DFT results

Q: What does PBE give for NaCl-type MgSe?
A: The volume is 21 Å³ per atom.